[r²SCAN+rVV10] unsaturated bond on a Si atom bonded to three O atoms, close to the interface of SiO₂ on Si₀.₅Ge₀.₅(001) strained to match Si, 3.6 Å into the amorphous SiO2 from interface 2, total charge 0, reaction: Si-H + NH3 → Si-NH2 + H2 (remark: one path at one site in one model; the products have a lower arrangement; not checked against measurements): E_final − [E(isolated neutral passivated site) + E(NH₃, gas)] = -0.53 eV